Calculated properties

compound	space group	case	functional	remark	result
bare (111)B face of GaAs reconstructed with 2×2 periodicity	-	neutral S atom on As's site, lateral cell area of 1.66 nm²	HSE06-D3(BJ)//r2SCAN+rVV10	r2SCAN+rVV10 missed its lab check	segregation energy from the fifth atomic layer to a threefold top-layer site (negative if favourable) -0.57 eV
the aqueous cleavage of the Si-Cl bond of Si(SiH3)3-Cl (a cluster model of silicon after a halogen's etch) by HF2⁻	-	no further explicit waters, etchant at 1 mol/L, associative path	ωB97M-V/SMD//B3LYP-D4	this method missed its lab check; no saddle was found, so a constrained structure stands in for it; with so few waters the separated reactants lie too high, so the etchant seems too reactive	relative electronic energy of TS1 (Si–F formation and H transfer, separated reactants set to zero) -23.6 kJ mol⁻¹; electronic energy change from the isolated reactants to transition state 2 (Si-Cl bond dissociation) -70.5 kJ mol⁻¹
SiH3N(CH3)2* → SiH2N(CH3)2* + H* over Si-terminated CoSi2(111) in the presence of 3.6 N(CH3)2 per nm²	-	lateral cell area: 1.12 nm²	r2SCAN+rVV10//rev-vdW-DF2	the same calculation in rev-vdW-DF2 missed its lab check on clean surfaces' barriers; it binds differently on the clean surface; the clean surface's value is doubtful	change in transition-state energy from the clean surface, with both energies relative to the gas 1.08 eV
one S atom on free-standing graphene with a four-atom hole (one C and its three neighbours)	-	-	RPBE-D3(0) on r2SCAN+rVV10 geometries	r2SCAN+rVV10 missed the one such barrier measured; bonds of the sheet break open; partly strain, at r2SCAN+rVV10's lattice constant	E_TS for permeation (relative to the free atom) -3.97 eV; energy at the highest point of the path through the sheet, relative to an adatom on the pristine sheet -3.36 eV
In-Ga-O in the amorphous phase (In:Ga at. ratio 1:5)	-	O atom (bonded to 3 Ga at 1.86 to 2.20 Å), defect-free, melt-quenched sample 8	HSE06 on r2SCAN geometries	such values missed their lab check; a learned potential made the glass	¹⁷O quadrupole coupling constant (C_Q) 3.39 MHz
the gas-phase oxygen transfer Pt(CH2CHCH2)2 + N2O → PtO(CH2CHCH2)2 + N2	-	-	transition-state theory with Eckart tunneling on CCSD(T)//ωB97X-D3(BJ)	the same calculation in ωB97M-V missed its lab check on rates; a far lower saddle may exist; its basis overbinds saddles with such heavy atoms, so the barrier is probably too low	log10 k at 100 °C (high-pressure limit, k in cm³ molecule⁻¹ s⁻¹) -38.0; log10 k at 200 °C (high-pressure limit, k in cm³ molecule⁻¹ s⁻¹) -32.5; log10 k at 300 °C (high-pressure limit, k in cm³ molecule⁻¹ s⁻¹) -28.9; log10 k at 400 °C (high-pressure limit, k in cm³ molecule⁻¹ s⁻¹) -26.4
α-cristobalite SiO2(101) with 4.9 single silanols per nm²	-	band of the Si-O stretch of O bonded to Mg and Si (the higher in wavenumber of 2 such; one mode per cell) at the reacting site before the step Mg-O-H* + HfCl4 → Mg-O-HfCl3* + HCl (earlier: MgCp2 binds at O-H and loses Cp as CpH, then H2O replaces the grafted group's Cp with OH, releasing CpH), 1.6 nm² cell	PBEsol	not checked against measurements; other bonds also changed, which the equation doesn't show; rough, from few k-points	in-plane IR intensity per cell (x + y) 110 km/mol
Nb2N	P-31m	Cl trapped at a vacancy of N, the lowest of the inequivalent N sites, Cl next to 6 Nb	r²SCAN	-	Bader charge on Cl -1.21 e; QTAIM atomic basin volume of Cl 14.5 Å^3
(-111)-oriented monoclinic ZrO2 with a bare surface	-	band of the antisymmetric deformation of CH3 bonded to N (mixed with the umbrella of CH3 bonded to N; the lower in wavenumber of 2 such; one mode per cell) at the reacting site after the step SiMe3(NMe2) → SiMe3* + NMe2*, A_cell = 1.3 nm²	r2SCAN+rVV10	not checked against measurements; the product may have lower forms	integrated IR absorption intensity per cell, polarised along the surface normal 2.7 km/mol
ZrB2	P6/mmm, #191	Ag(i) migration	RPBE on r2SCAN geometries	not checked against measurements; a lower path may be missing	migration barrier within the (001) plane 3.85 eV; upper bound on the migration barrier for three-dimensional diffusion 3.97 eV; E_m for the direct interstitial mechanism, solute never residing on a host site 0.19 eV
MgZnO2 (Pmc2₁) with 12.5% Ge substitution for Mg (2.6×10²¹ cm⁻³)	-	ordered-alloy model without spin-orbit coupling, periodic arrangement of neutral dopant atoms, undoped bulk r2SCAN cell dimensions	LAK on r2SCAN geometries	not checked against measurements; the host is distorted throughout the cell; the valence band edge is ill-defined	computed mean energy of the Ge s level in the gap above the valence band edge 1.40 eV; computed Ge-s impurity band bottom relative to E_V 1.09 eV; computed upper limit of the Ge s impurity level in the bandgap, referenced to the VBM 1.52 eV; occupation fraction of the Ge s-derived gap state 100 %; Ge-projected weight of the Ge s-derived gap state 31 %
interstitial O near the interface of SiO2 on the polar faces of 4H-SiC (model 3)	-	0.7 Å into the amorphous SiO2 from interface 1, the Si face, (0001), of 4H-SiC against SiO2, bonded to 1 C + 1 Si at charge +2, bonded to 2 Si at charge -2	r²SCAN	one site in one model; shallow levels aren't counted	lowest-formation-energy charge state with the Fermi level at the valence band edge of 4H-SiC 2 e; stable charge state for E_F at the 4H-SiC conduction band minimum 0.00 e
the reaction Ir(MeCp)* → Ir(cyclo[C(CH2)CHCHCHCH])* + H* on Ir(100)	-	-	harmonic transition-state theory on RPBE//rev-vdW-DF2	the barrier may be too low, as DFT didn't follow the whole path	log10 of the forward rate constant in s⁻¹ at 200 °C -0.9; log10 of the forward rate constant in s⁻¹ at 300 °C 1.2; log10 of the forward rate constant in s⁻¹ at 400 °C 2.7
clean (001)-oriented monoclinic HfO2 surface	-	F atom (bonded to B, and to Hf of the surface; F-B 1.45 Å, F-surface Hf 2.29 Å) of intact adsorbed BF3, adsorbed at an areal density of 0.95/nm²	r2SCAN+rVV10	the surface is metastable, as it has a lower form; partly dissociated, with a bond stretched by over 18%; at best metastable, as a reacted form is lower; a bond of the surface opens	z coordinate relative to the highest non-hydrogen atom of the slab without adsorbate 0.7 angstrom
In-Zn-O in the amorphous phase (In:Zn at. ratio 1:3)	-	O atom (bonded to 2 In and 2 Zn; 3.28 Å from the defect) at an O vacancy with one H 2.2 Å away (charge -1; as H on metal; the missing O was bonded to 1 In and 3 Zn; the metals nearest to the vacant site are Zn at 1.6 Å, In at 1.9 Å, Zn at 2.1 Å, Zn at 2.2 Å and Zn at 3.2 Å)	r²SCAN	not checked against measurements; a learned potential made the glass; the structure isn't a minimum in HSE06; it may ionize in a larger cell; metals trap two of the electrons, and in HSE06 such forms are almost never as stable as charge +1; without the cell's charged background, about 0.2 eV higher per unit of positive charge; with the core hole its sign may differ	O 1s binding energy shift without final-state effects, relative to the O average in the defect-free film -0.21 eV; ΔE_B(O 1s, initial state) with respect to the same site in the defect-free cell -0.20 eV
amorphous In-Ga-Zn oxide (In:Ga:Zn = 10:1:1)	-	O atom (bonded to 4 In; 2.78 Å from the defect) at interstitial H (charge +1; as a hydroxyl; nearest metals Zn at 2.5 Å, In at 2.7 Å, In at 2.8 Å, In at 2.8 Å and In at 3.4 Å)	HSE06 on r2SCAN geometries	such values missed their lab check; a learned potential made the glass	¹⁷O quadrupole coupling constant (C_Q) 3.26 MHz